Calculated properties

F⁺ + CF3C(CF2)CH2 + 2e⁻ channel in electron ionization of gaseous (CF3)2C=CH2, parent molecule: hexafluoroisobutene; B2GP-PLYP-D3(BJ)//ωB97X-D3(BJ) (remark: this method's mean absolute error is over its lab check's limit); thermodynamic threshold (T = 0 K): 22.19 eV
gas-phase dissociation Co(allyl)(CO)3 → Co(CO)3 + allyl; ωB97M-V//ωB97X-D3(BJ) (remark: not checked against measurements; the double hybrid and the other functionals disagree); bond dissociation energy at 0 K: 2.11 eV
baddeleyite-type HfO2, Se substituting for O (SeO), O site in a shell of 3 Hf, mean radius 2.08 Å, charge states +3 and +2 with net moments of 1 μB and 0 μB respectively; HISS (remark: it has rearranged away from the named sites; one charge is never the lowest (negative U); such values missed their lab check); E_rel (q = +3, from the q = +2 geometry): 1.24 eV; dimensionless Huang–Rhys coupling constant S for the defect relaxing in charge state +3 from its charge +2 geometry: 37; ħΩ (charge +3, +3/+2 configuration coordinate): 29 meV; E_rel (q = +2, from the q = +3 geometry): 1.24 eV; dimensionless Huang–Rhys coupling constant S for the defect relaxing in charge state +2 from its charge +3 geometry: 44; ħΩ (charge +2, +3/+2 configuration coordinate): 24 meV
clean W(110), MoO2Cl2 adsorbed on a full inhibitor layer of bis(dimethylamino)dimethylsilane (bound by SiMe2(NMe2)2 → SiC4H12N* + C2H6N*; 1.3 per nm²), less one molecule per cell,, 1.48 nm² of surface per supercell; transition-state theory on optB88-vdW//r2SCAN+rVV10 (remark: not checked against measurements; with estimated vibrations); activation energy of non-dissociative desorption at 400 °C (Arrhenius): 3.89 eV; log10 k_des (k_des in s⁻¹) for desorption of the intact molecule at 250 °C: -19.5; log10 k_des (k_des in s⁻¹) for desorption of the intact molecule at 400 °C: -11.1; log10 k_des (k_des in s⁻¹) for desorption of the intact molecule at 550 °C: -5.8